Simulation summary

We ran r2SCAN+rVV10 on H-terminated 4H-SiC(000-1) (one H per top C atom) after adsorption of 3.1 HCl per nm² (0.98 nm² surface cell) (remark: a rebuilt layer, which a real surface needn't reach; on the hexagonally stacked one of this polytype's two terraces) and found that its number of cleaved back bonds in the supercell is 3.